DFT results

Formula	Space group	Case	Functional	Remark	Highest optical phonon frequency at Γ [1/cm]
Ta3ZrW2	P4/mmm	+1% uniaxial strain along [001]	EAM (force field)	without LO-TO splitting	187
ClSbSe	C2/m, no. 12	+3% (100) biaxial strain	HSE06+D3	without LO-TO splitting	241
Ag2BeSiTe4	I-42m, no. 121	-	r²SCAN	without LO-TO splitting	448
strontium superoxide (SrO4)	P2/m, no. 10	-	PBEsol	without LO-TO splitting	1383